HSE06 hybrid DFT run on germanium (Ge), interstitial Zn (Zn(i)), at the measured lattice, charge +1, spin 1/2, about Td symmetry, nucleus: Ge with 4 Ge at 2.44 to 2.45 Å, 4.71 Å from the atom with the most spin, mean of 12 alike (remark: probably depends on the cell's size; the isotropic part lacks core polarization) finished: isotropic ⁷³Ge hyperfine coupling a = -3.28 MHz, axial ⁷³Ge hyperfine coupling b (A∥ = a + 2b) = -0.40 MHz
r²SCAN on HSE06 geometries run on rutile germania, substitutional vanadium on the Ge site, charge -1, spin 1, about D2h symmetry, nucleus: Ge with 6 O at 1.84 to 1.93 Å, 2.87 Å from the atom with the most spin, mean of 2 alike (remark: the isotropic part lacks core polarization) finished: isotropic ⁷³Ge hyperfine coupling a = -17.7 MHz, axial ⁷³Ge hyperfine coupling b (A∥ = a + 2b) = -0.14 MHz